{"formula": "CsLu2Zr2N5", "sg": "R-3m", "xc": "DFT-r2SCAN", "net magnetic moment [μB per atom]": 0.0}
{"formula": "W2SiO6", "sg": "No. 62", "xc": "r²SCAN+U", "net magnetic moment [μB per atom]": 0.0}
{"formula": "Cd2PmF7 (20-21) surface", "sg": "No. 194", "xc": "r²SCAN+rVV10", "surface energy [J/m²]": 0.8}
{"formula": "Sn4Na3KO4F12", "sg": "No. 26", "xc": "DFT-HSE06", "calculated band gap [eV]": 4.8}